Simulation summary

Calculations on an In atom (neighbours O at 2.06, 2.08, 2.18 and 2.25 Å; nearest metal In at 3.05 Å; 1.88 Å from the defect) at an O vacancy (charge +1; the missing O was bonded to 2 In and 1 Ga; nearest metals In at 1.9 Å, In at 2.2 Å, Ga at 2.9 Å, Ga at 3.2 Å and Zn at 3.2 Å) in reduced-density amorphous InGaZnO4 (ρ = 5.53 g cm⁻³) with HSE06 on r2SCAN geometries (remark: not checked against measurements; a learned potential made the glass; this method's Ga and In couplings were 30 to 70% too small in two measured radicals; the isotropic part lacks core polarization; this form is never the stable one in HSE06) yield an a_iso(¹¹⁵In) of 1690 MHz, a ¹¹⁵In HFCC (smallest-magnitude principal component) of 1613 MHz, an A_mid(¹¹⁵In) (hyperfine principal value of intermediate magnitude) of 1618 MHz and a largest-magnitude eigenvalue of the In-115 hyperfine matrix of 1838 MHz.